According to r2SCAN ΔSCF on r2SCAN+rVV10 geometries, a C atom (bonded to 3 H and N; one of 6 alike) of intact adsorbed HfCp(NMe2)3 on clean (110) surface of molybdenum (0.89 nm⁻² coverage) (remark: its lab check passed, but had no case like this) has a core-level C 1s binding energy (from the Fermi level, calibrated to one measured line) of 285.69 eV.
At the HSE06 ΔSCF on r2SCAN+rVV10 geometries level, a C atom (bonded to 2 H and 2 C) of intact adsorbed Si(nPr)(OMe)3 on dehydrated amorphous SiO2 with strained, exposed Si sites and 1.4 free OH/nm² (0.69 nm⁻² coverage) (remark: its lab check passed, but had no case like this; one small patch, and a learned potential made the glass; the surface is metastable, as it has a lower form) shows a core-level C 1s binding energy (from the vacuum level of the adsorbate-free surface, calibrated to one measured line) of 291.32 eV.
According to r2SCAN ΔSCF on r2SCAN+rVV10 geometries, a C atom (in C6H18N3Sn; bonded to 3 H and N; one of 6 alike) of reacted Sn(NMe2)4 (split into C6H18N3Sn (on Ge) and C2H6N (on Si)) on Si0.5Ge0.5(100)-(2×1) slab whose dimer atoms each carry one H (0.82 nm⁻² coverage) (remark: its lab check passed, but had no case like this; one random arrangement of the alloy; other products may be lower) has a core-level C 1s binding energy (from the vacuum level of the adsorbate-free surface, calibrated to one measured line) of 289.84 eV.
According to PBEsol ΔSCF on r2SCAN+rVV10 geometries, a C atom (bonded to 2 H and 2 C; 2.9 Å above the adsorbate-free surface's top heavy atom) of intact adsorbed BuSH on unpassivated silicon (100) in the p(2×2) tilted-dimer structure (0.85 nm⁻² coverage) (remark: its lab check passed, but had no case like this) has a core-level C 1s binding energy (from the vacuum level of the adsorbate-free surface, calibrated to one measured line) of 290.13 eV.
At the HSE06 ΔSCF on r2SCAN+rVV10 geometries level, a C atom (bonded to 2 H, C and In; one of 3 alike) of intact adsorbed InEt3 on hydroxylated (0001) surface of α-Al2O3 with a bridging OH density of 15.3 nm⁻² (0.73 nm⁻² coverage) (remark: its lab check passed, but had no case like this) shows a core-level C 1s binding energy (from the vacuum level of the adsorbate-free surface, calibrated to one measured line) of 287.94 eV.
At the RPBE ΔSCF on r2SCAN+rVV10 geometries level, a C atom (in C6H14N; bonded to 3 H and C; one of 4 alike) of the adsorbed product of the step SiH3(NiPr2) → SiH3* + NiPr2* on bare Ru(0001) (coverage 0.99 per nm²) (remark: its lab check passed, but had no case like this; the product may have lower forms; a charge-transfer final state, so the main line may lie higher) shows a core-level C 1s binding energy (from the Fermi level, calibrated to one measured line) of 284.77 eV.
At the RPBE ΔSCF on r2SCAN+rVV10 geometries level, a C atom (bonded to 2 H and C, and to Ru of the surface) of intact adsorbed GaEt3 on bare RuAl(110) (coverage 1.00 per nm²) (remark: its lab check passed, but had no case like this; partly dissociated, with a bond stretched by over 18%; at best metastable, as a reacted form is lower) shows a core-level C 1s binding energy (from the Fermi level, calibrated to one measured line) of 283.86 eV.
At the PBEsol ΔSCF on r2SCAN+rVV10 geometries level, a C atom (in C6H19N3Si; bonded to 3 H and N; one of 6 alike) of reacted SiH(NMe2)3 (rearranged) on Ir(111) with a quarter monolayer of O adsorbed at fcc hollows in a (2×2) pattern (0.98 nm⁻² coverage) (remark: its lab check passed, but had no case like this; other products may be lower) shows a core-level C 1s binding energy (from the Fermi level, calibrated to one measured line) of 285.53 eV.